Computed values

When La2Sc4Sb2S (Cm) (on the lattice of La2Sc4As2S) is calculated with r²SCAN, the density of states within about 0.2 eV of the Fermi level is 0.859 states/eV per atom.

We ran HISS on tetragonal Sc₂PdCu₂ (I4/mmm) and found that its density of states within about 0.2 eV of the Fermi level is 0.375 states/eV per atom.

We ran r2SCAN+rVV10 on tetragonal Y₃RhZn₂ (P4/mmm) (remark: doubtful) and found that its density of states within about 0.2 eV of the Fermi level is 0.678 states/eV per atom.

We ran WC on epsilon-Cu3Sn (Pmmn) (+2.4% uniaxial strain along [010], other dimensions held) and found that its density of states within about 0.2 eV of the Fermi level is 0.263 states/eV per atom.